Calculated properties

| Formula | Symmetry | Case | Functional | Result |
|---|---|---|---|---|
| rhombohedral F₆GaNi | No. 148 | Cd(Ga) defect, sublattice concentration 1/4 | DFT (PBEsol) | a-axis lattice constant 4.893 Å; unit cell dimension c 13.25 Å; average bond length at the dopant site (6 nearest neighbors) 2.162 Å; ΔV_atom/V_atom 2.337 % |
| Ba2CdH6 | I4/mmm | neutral Ba vacancy, 45-atom cell, from the pure elements | DFT (r2SCAN) | E_f 6.13 eV |